DFT results

When Cu2MgMn3O8 [P4_332] is calculated with r2SCAN+U, the mean Bader charge on copper atoms is 0.88 e, the mean Bader charge on magnesium atoms is 1.76 e, the mean Bader charge on manganese atoms is 1.95 e and the mean Bader charge on oxygen atoms is -1.17 e. When Ti3Rh2Zn [P4/mmm] is calculated with r²SCAN, the mean Bader charge on titanium atoms is 1.35 e, the mean Bader charge on rhodium atoms is -1.55 e and the mean Bader charge on zinc atoms is -0.96 e. When VFe2Pd9 [P4/mmm] is calculated with r²SCAN, the mean Bader charge on vanadium atoms is 1.29 e, the mean Bader charge on iron atoms is 0.84 e and the mean Bader charge on palladium atoms is -0.33 e. We ran r²SCAN on Sr2AgZn3 [Fmmm] and found that its mean Bader charge on strontium atoms is 1.36 e, its mean Bader charge on silver atoms is -0.94 e and its mean Bader charge on zinc atoms is -0.60 e. When LuRhF7 [P2_1] is calculated with r²SCAN, the mean Bader charge on lutetium atoms is 2.42 e, the mean Bader charge on rhodium atoms is 2.08 e and the mean Bader charge on fluorine atoms is -0.64 e. When Mg3InGa [P21/m] is calculated with r²SCAN, the mean Bader charge on magnesium atoms is 1.34 e, the mean Bader charge on indium atoms is -2.15 e and the mean Bader charge on gallium atoms is -1.87 e. We ran r²SCAN on V4CoAuC2 [P-6m2] and found that its mean Bader charge on vanadium atoms is 1.27 e, its mean Bader charge on cobalt atoms is -0.68 e, its mean Bader charge on gold atoms is -0.83 e and its mean Bader charge on carbon atoms is -1.78 e. When Na3Lu(CO3)3 [Ama2] is calculated with r²SCAN, the mean Bader charge on sodium atoms is 0.90 e, the mean Bader charge on lutetium atoms is 2.29 e, the mean Bader charge on carbon atoms is 2.37 e and the mean Bader charge on oxygen atoms is -1.34 e. We ran r²SCAN on Cs3Cd2SnF9 [P-3m1] and found that its mean Bader charge on cesium atoms is 0.91 e, its mean Bader charge on cadmium atoms is 1.48 e, its mean Bader charge on tin atoms is 1.66 e and its mean Bader charge on fluorine atoms is -0.82 e. When YCrIrO6 [P-31c] is calculated with r2SCAN+U, the mean Bader charge on yttrium atoms is 2.34 e, the mean Bader charge on chromium atoms is 1.95 e, the mean Bader charge on iridium atoms is 2.22 e and the mean Bader charge on oxygen atoms is -1.09 e. When Cu(BF4)2 [C2/m] is calculated with r2SCAN+U+rVV10, the mean Bader charge on copper atoms is 1.48 e, the mean Bader charge on boron atoms is 2.51 e and the mean Bader charge on fluorine atoms is -0.81 e. We ran r²SCAN on SrCuPuS3 [Cmcm] and found that its mean Bader charge on strontium atoms is 1.56 e, its mean Bader charge on copper atoms is 0.40 e, its mean Bader charge on plutonium atoms is 1.77 e and its mean Bader charge on sulfur atoms is -1.24 e. We ran r2SCAN+rVV10 on RbZrP2Se7 [C2] and found that its mean Bader charge on rubidium atoms is 0.86 e, its mean Bader charge on zirconium atoms is 1.92 e, its mean Bader charge on phosphorus atoms is 0.49 e and its mean Bader charge on selenium atoms is -0.54 e. When LaNi2SnSb [P4/nmm] is calculated with r²SCAN, the mean Bader charge on lanthanum atoms is 1.53 e, the mean Bader charge on nickel atoms is -0.48 e, the mean Bader charge on tin atoms is -0.07 e and the mean Bader charge on antimony atoms is -0.49 e. When Sc6NiCu5 [Cmmm] is calculated with r²SCAN, the mean Bader charge on scandium atoms is 1.49 e, the mean Bader charge on nickel atoms is -1.68 e and the mean Bader charge on copper atoms is -1.45 e. We ran r²SCAN on La3CoGe3 [C2/m] and found that its mean Bader charge on lanthanum atoms is 1.29 e, its mean Bader charge on cobalt atoms is -0.31 e and its mean Bader charge on germanium atoms is -1.18 e.